Task: estimate the r2SCAN+SOC result for the (101) Mg5Pt3 surface in I4/mcm, #140 (7.0 Å film) (remark: doubtful: it includes the strain energy of another functional's geometry).
Answer: surface energy σ 1.17 J/m2

Task: estimate the LDA result for a neutral vacancy on the Ge sublattice (V_Ge) (next to 4 Si) in ordered Ge1.5Si3.5C in Cm, #8 (36-atom cell).
Answer: density of states N(E) averaged over approximately E_F ± 0.4 eV 0.121 states/eV per atom

Q: What does r2SCAN give for the (10-10) V3Mo2Cr4 surface in P-3m1, #164 (3.6 Å film)?
A: The mean nearest-neighbor separation is 2.269 Å, the film thickness (nucleus to nucleus) is 2.210 Å and the min. internuclear distance is 2.145 Å.

Q: What does PBEsol+DMFT give for TaFeCo2As2 in Pmc2_1, #26?
A: The computed electronic band gap is 0.00 eV.

Q: What does PET-OMAD-S (machine-learned potential) give for the (001) Ag4Al7 surface in C2/m, #12 (13.1 Å film)?
A: The surface energy σ is 1.03 J/m2.

Q: What does PBEsol give for a neutral Ag vacancy (site 1 of 3) in AuAg5Zn6 in P-1 (24-atom cell) (remark: doubtful: the k-mesh, or the interpolation on it, may be too coarse)?
A: The density of states N(E) averaged over approximately E_F ± 0.4 eV is 0.265 states/eV per atom.

Task: estimate the r2SCAN+rVV10 result for Hf3Ni2Si4 in C2/m, #12.
Answer: formation energy -0.81 eV per atom

Task: estimate the AM05 result for A15 Nb3Pt in Pm-3n, #223.
Answer: density of states N(E) averaged over approximately E_F ± 0.4 eV 1.114 states/eV per atom

Q: What does HSE06 give for Ac4CuAg3O4SeS3 in Cm, #8?
A: The computed electronic band gap is 2.21 eV.

Q: What does r2SCAN+rVV10 give for a nanosheet of Bi2SbGaTe6 in Pm, #6 (1 layer)?
A: The cleavage energy E_cl is 0.33 J/m2.

Task: estimate the HSE06+D3 result for a nanosheet of bismuth sulfide bromide (BiSBr) in P2_1/m, #11 (1 layer).
Answer: mean nearest-neighbor separation 2.770 Å, thickness between the outermost atoms 3.561 Å, a-axis length 4.081 Å and cell parameter along the b axis 7.213 Å

Q: What does HSE06 give for the (11-20) ZrPdAg surface in P6_3/mmc, #194 (7.1 Å film) (remark: doubtful)?
A: The density of states N(E) averaged over approximately E_F ± 0.2 eV is 0.818 states/eV per atom.

Q: What does HSE06 give for a (10-11)-oriented surface of lanthanum yttrium oxide (LaYO3) in P6/mmm, #191 (4.0 Å film)?
A: The mean nearest-neighbor separation is 2.159 Å, the film thickness (nucleus to nucleus) is 2.509 Å and the min. internuclear distance is 2.136 Å.

Task: estimate the PBEsol result for ordered CaPb2Te1.5Se1.5 in Pmmm, #47.
Answer: formation energy -0.86 eV per atom

Q: What does HISS give for the (11-20) surface of SrNiCuSi in P-6m2 (8.1 Å film)?
A: The density of states N(E) averaged over approximately E_F ± 0.2 eV is 0.387 states/eV per atom.

Q: What does PBEsol give for MgNi2P2 in I4/mmm, #139?
A: The bulk elastic modulus is 147 GPa.

Task: estimate the r2SCAN result for the (111) Rb2PoBr6 surface in Fm-3m, #225 (6.2 Å film).
Answer: ionisation energy 6.70 eV

Q: What does OFR2 give for ordered Sc2Si0.5Ge1.5O7 in R-3m, #166 (remark: doubtful: it includes the strain energy of another functional's geometry)?
A: The formation energy is -2.78 eV per atom.

Q: What does HSE06 give for substitutional S on the P site (S_P) (site 1 of 2) in LiUFe4P4 in Cmmm, #65 (25% S)?
A: The density of states N(E) averaged over approximately E_F ± 0.4 eV is 0.405 states/eV per atom.

Task: estimate the PBEsol result for NiPbF6 in R-3.
Answer: computed occupied-unoccupied gap 0.104 eV

Q: What does GAM give for substitutional Pd on the Pt site (Pd_Pt) (12-fold site) in Pt5Sn2 in P4/mmm, #123 (1 in 20)?
A: The substitution energy is -0.22 eV.

Q: What does PBEsol give for substitutional P on the S site (P_S) in a sheet of NbS2H (1 in 18)?
A: The computed maximum bandgap in the neighbourhood of the Fermi energy is 1.865 eV and the computed occupied-unoccupied gap is 0.112 eV.

Q: What does PBEsol give for substitutional Pb on the In site (Pb_In) in indium(I) bromide (InBr) in Cmcm, #63 (1 in 12)?
A: The a-axis length is 4.562 Å, the cell parameter along the b axis is 12.01 Å, the cell parameter along the c axis is 4.410 Å, the avg. dopant–NN distance (9 neighbors) is 3.290 Å and the change in average atomic volume is -0.205 %.

Q: What does PBEsol give for a (100)-oriented surface of vanadium digermanide (VGe2) in I4/mmm, #139 (4.9 Å film)?
A: The workfunction is 4.66 eV.